{"formula": "tetragonal germanium oxide", "case": "point defect Al(i), direction-averaged, q = +3, n_def = 1e20 cm⁻³, carrier-phonon scattering not included", "xc": "r2SCAN + T-matrix and Boltzmann transport", "remark": "this method missed its lab check on dopants that give free carriers; the defect's scattering is probably a little low", "lattice thermal conductivity κL at 300 K with the defect modeled as a massless force-constant perturbation [W m⁻¹ K⁻¹]": 31.2}
{"formula": "amorphous TiSi2O6", "case": "one CH4 molecule, at one cell's lowest site, centred 2.75 Å from the nearest atom of the undisturbed glass, closest contact H to O 2.48 Å, at rest", "xc": "r2SCAN+rVV10", "remark": "a learned potential made the glass; bonds of the glass change; counted from a lower form of the glass", "guest harm. vib. freq. (highest, glass fixed) [1/cm]": 3190, "2nd largest harmonic wavenumber of the guest species with the host immobilized [1/cm]": 3170, "3rd highest harmonic frequency from the guest-only partial Hessian [1/cm]": 3150, "guest harm. vib. freq. (4th highest, glass fixed) [1/cm]": 3040, "guest harm. vib. freq. (5th highest, glass fixed) [1/cm]": 1560, "guest harm. vib. freq. (6th highest, glass fixed) [1/cm]": 1540}
{"formula": "Ge3≡Ge• dangling bond near the GeO2/Ge(001) interface", "case": "1.5 Å into the Ge from interface 2, total charge 0, reaction: Ge• + HCl → Ge-Cl + H", "xc": "LC-ωPBE", "remark": "one path at one site in one model; the released atom ends up bonded, not free; an end point may not be fully relaxed; the path dips below its start; the reactants have a lower arrangement; not checked against measurements", "reaction energy, ΔE [eV]": 0.08}
{"formula": "wurtzite ZnO with Cd on 8.33% of the cation sites", "case": "(0001) film at -1% biaxial strain, one quasi-random Zn44Cd4O48 cell", "xc": "DFT-LDA", "remark": "the same calculation in r2SCAN+rVV10 missed its lab check", "ε∞,⊥": 5.44, "ε∞,∥": 5.51}
{"formula": "V_O near an interface of Hf0.5Zr0.5O2/SiO2/Si(001)", "case": "2.7 Å into the amorphous Hf0.5Zr0.5O2 from interface 2, the first interface of SiO2 with Hf0.5Zr0.5O2, at a site bonded to 1 Hf + 2 Zr, Fermi level at the VBM of Si, against O2 molecules", "xc": "HISS", "remark": "one site in one model; not checked against measurements", "formation energy for a defect charge of +1 [eV]": 5.86, "formation energy for a defect charge of 0 [eV]": 6.88}
{"formula": "the reaction Ru(cod)(CO)3* + O* → Ru(CO)3* + cyclo[CH(O)CH2CH2CHCHCH2CH2CH]* on Ru(0001) precovered with 7.5 O per nm²", "case": "1.59 nm² cell, cod: 1,5-cyclooctadiene", "xc": "r2SCAN+rVV10//rev-vdW-DF2", "remark": "the same calculation in rev-vdW-DF2 missed its lab check on clean surfaces' barriers; the barrier may be far too high, as the path may not begin at the reactant's lowest pose; the path's real top is probably higher; only an estimate, as no saddle converged; the clean surface's cell may differ in width; the clean surface's value is doubtful", "ΔEa,app (covered − clean), with gas-phase reference states [eV]": 2.02}
{"formula": "zinc(II) selenide (ZnSe)", "case": "point defect V(Se), total magnetic moment 0 μB for q = +2 and 1 μB for q = +1", "xc": "HSE", "remark": "one charge is never the lowest (negative U); such energies were too low in their lab check", "optical ionization energy (vertical) for electron detrapping from charge +1 [eV]": 1.58, "vertical emission energy for radiative hole capture at charge state +1 [eV]": 0.84}
{"formula": "YAG (Y3Al5O12)", "sg": "Ia-3d", "case": "Rh on Al's site, on the 16a site with 6 O neighbours at a mean 1.92 Å", "xc": "DD-RSH-CAM", "remark": "the carriers may be the host's own; a charge may not be stable; a further charge may be stable", "highest stable defect charge state [e]": 4}
{"formula": "cubic SrTiO3 (Pm-3m) with La on 12.5% of the Sr sites (2.1×10²¹ cm⁻³)", "case": "periodic array of neutral dopants, at the undoped r2SCAN lattice, no spin-orbit coupling", "xc": "HSE06 on r2SCAN geometries", "remark": "not checked against measurements; forms that distort the whole host were lower", "Fermi level relative to the conduction band minimum in the rigid-band model of the undoped host with the same number of electrons [eV]": 0.242, "density of states at EF with the host bands unperturbed and EF shifted to give the same electron concentration [per eV per cm³]": 1.5e+22}
{"formula": "scission by aqueous HF2⁻ of the Hf–N bond in a HfF3-NH2 cluster modeling the oxidized surface of hafnium nitride", "case": "3 additional explicit H₂O, etchant at 1 mol L⁻¹, path starting with binding of the new group at the metal center", "xc": "LC-ωPBE-D3(BJ)/SMD//B3LYP-D4", "remark": "this method missed its lab check; includes the metal's uptake of water; the metal may hold too few waters", "Gibbs free energy of the product complex relative to the separated reactants at 25 °C [kJ mol⁻¹]": -228.1}
{"formula": "shorted PbZr0.5Ti0.5O3-based FeCAP (P4mm phase, (001) orientation) with Pd(001) electrodes", "case": "17 cation monolayers, terminated by (Zr,Ti)O2 planes, ordered alloy, strained fcc Pd fitted to the film, sharp single-domain model", "xc": "LDA on r2SCAN+rVV10 geometries", "remark": "the same calculation in r2SCAN+rVV10 missed its lab check; sensitive to spin; includes any change in the interface's bonding", "switching-induced shift of the electron injection barrier (P away from minus toward the electrode) [eV]": 1.09}
{"formula": "aqueous conversion of [La(NH2OH)(OH)(H2O)6]²⁺ (square antiprismatic, singlet, ligand bound by 1 amine N, protonated at O on N) to [La(NH2O)(H2O)6]²⁺ (dodecahedral, singlet, ligand bound by 1 O on N and 1 amine N)", "case": "balanced by liquid water; ligand, in any protonation state: hydroxylamine", "xc": "LC-ωPBE-D3(BJ)/SMD//B3LYP-D4 with no outer waters", "remark": "not checked against measurements", "ΔG° at 25 °C [kJ mol⁻¹]": -4.8}
{"formula": "Ti–O bond cleavage in Ti(OH)3-OTi(OH)3 (a cluster model of TiO2) by HF in aqueous solution", "case": "4 additional explicit H₂O, etchant at 1 mol L⁻¹, path starting with binding of the new group at the metal center", "xc": "PBE0-D3(BJ)/SMD//B3LYP-D4", "remark": "this method missed its lab check; the metal has fewer neighbors than in many solids, so may react far more easily than its film; the metal may hold too few waters; ωB97M-V's barriers on metals are below measured ones; forms with a further bridge, which can be much lower, were left out", "effective activation Gibbs energy at 25 °C (maximum rise above the lowest preceding minimum, reactants included) [kJ mol⁻¹]": 42.3, "base-10 logarithm of the per-bond Eyring rate in s⁻¹ at 25 °C and an etchant concentration of 1 mol L⁻¹": 5.4}
{"formula": "initially bare diamond(100), with symmetric dimers (2×1), after adsorbing 4.0 HCl per nm²", "case": "removal of one surface atom as CCl(g), 1.01 nm² cell", "xc": "HSE06//r2SCAN+rVV10", "remark": "not checked against measurements; an upper bound; r2SCAN+rVV10's magnetism here may be an artefact", "E_removal (easiest site found, any ligands from the surface) [eV]": 8.90}
{"formula": "HCOOH(ads) → CHOH(ads) + O(ads) on Mo(110) at a (CH3)3CN precoverage of 1.7 nm⁻²", "case": "surface cell area 1.75 nm²", "xc": "harmonic transition-state theory on rev-vdW-DF2", "remark": "this method missed its lab check on clean surfaces' barriers", "log10 kf(200 °C) in s⁻¹": 9.0, "log10 kf(300 °C) in s⁻¹": 9.8, "log10 kf(400 °C) in s⁻¹": 10.3, "log10 kb (s⁻¹ per site, unit coverages) at 300 °C": -1.8}
{"formula": "an O vacancy near the interface of amorphous HfO2 on amorphous InGaZnO4", "case": "5.6 Å into the amorphous HfO2 from interface 2, total charge +2, reaction: H in the O vacancy + H on a nearby anion → the vacancy + H2", "xc": "HISS", "remark": "one path at one site in one model; the H2 is bound to the site; the end is hardly a minimum; only one step of a longer route, starting from an intermediate; not checked against measurements", "reverse activation energy [eV]": 0.04, "reaction energy, ΔE [eV]": 0.17}